Computed values

Calculations on a (010)-oriented surface of orthorhombic aluminium hydride (Pnnm) (film thickness 11.0 Å) with DFT (LDA) (remark: doubtful: it includes the strain energy of another functional's geometry) yield a surface energy of 0.6 J/m².